formula	symmetry	case	method	remark	result
zinc tantalum oxide (Zn4Ta2O9)	P-3c1	under biaxial strain of +1% in the (10-10) plane	DFT (LDA)	-	reciprocal of the direction-averaged inverse hole effective mass 1.470 m_0; ΔE vs. the undeformed cell 1.534 meV per atom; average in-plane stress (tensile positive) 2.592 GPa
cubic SrF2	-	+1.6% (110) biaxial strain, out-of-plane dimension fixed	DFT-PBEsol	doubtful	reciprocal of the direction-averaged inverse hole effective mass 2.165 m_0
SnGeSb4S8	Cm	lattice fixed to that of SnGeSb4Se8	DFT-PBEsol	-	reciprocal of the direction-averaged inverse hole effective mass 0.445 m_0
SnCl4	P2/c	-	rev-vdW-DF2	doubtful	reciprocal of the direction-averaged inverse hole effective mass 1.522 m_0
In4Al2P5Sb	Pm	-	SCAN	-	reciprocal of the direction-averaged inverse hole effective mass 0.216 m_0
cubic SrZrO3	-	-	DFT-PBEsol	doubtful	reciprocal of the direction-averaged inverse hole effective mass 1.266 m_0
cadmium zinc selenide (CdZn3Se4)	Pmm2	under biaxial strain of +2.4% in the (100) plane	DFT-PBE	-	reciprocal of the direction-averaged inverse hole effective mass 0.187 m_0; ΔE vs. the undeformed cell 8.402 meV per atom; average in-plane stress (tensile positive) 2.326 GPa
MoAsF	R3m	+1.5% uniaxial deformation along [1-100]	rVV10	doubtful	reciprocal of the direction-averaged inverse hole effective mass 1.882 m_0